Q: What does r2SCAN+rVV10 give for InSb2Se in Cm?
A: The N(E_F) with SOC is 0.24 per eV per atom.

Q: What does r2SCAN give for SrAgAu2Al in I-4m2?
A: The N(E_F) with SOC is 0.33 per eV per atom.

Q: What does r2SCAN+rVV10 give for Sr3CeS7 in Imm2?
A: The electron effective mass for density of states calculations is 34 m_0, the effective density of states for electrons at T = 300 K is 5e+21 per cm³, the ΔE to next CB is 0.00 eV, the hole effective mass is 1.8 m_0, the m*_DOS,h is 4.3 m_0 and the effective DOS N_v (T = 300 K) is 2.2e+20 per cm³.

Q: What does r2SCAN give for La2PdAgAs2O2 in P-4m2?
A: The N(E_F) is 0.48 per eV per atom.

Task: estimate the r2SCAN result for Pd4Cu3 in R-3m.
Answer: interband contribution to ε_2 at 3 eV 10 and interband contribution to ε_2 at 5 eV 5.7

Q: What does r2SCAN shifted to the HSE06 gap give for Rb2NiNp3O12 in R-3m?
A: The long-wavelength refractive index is 2.07, the electronic dielectric constant is 4.29, the RI at 589 nm is 2.16, the optical birefringence (λ → ∞) is 0.019, the birefringence at a wavelength of 589 nm is 0.014 and the Abbe number V_d is 14.

Q: What does HSE06 give for Tl2GeCl2F4 in C2/m?
A: The theoretical energy gap is 4.62 eV.

Task: estimate the HSE06 result for AuSc4N3 in P6_3/mmc.
Answer: theoretical energy gap 0.00 eV

Q: What does r2SCAN give for RuZn in P4/nmm?
A: The E_form is -0.07 eV per atom.

Task: estimate the r2SCAN+rVV10 result for BiAl2Te4 in I4/m.
Answer: electron effective mass for density of states calculations 2.0 m_0, effective density of states for electrons at T = 300 K 7.2e+19 per cm³, energy separation to the next conduction band of the same spin 1.11 eV, hole effective mass 0.80 m_0, m*_DOS,h 2.2 m_0 and effective DOS N_v (T = 300 K) 7.9e+19 per cm³

Task: estimate the r2SCAN+rVV10 result for Yb2(C3H2O6)3·6H2O in R32.
Answer: bulk modulus 43 GPa

Task: estimate the r2SCAN+rVV10 result for C8H20Cl4N2Pb in P2_1/c.
Answer: bulk modulus 16 GPa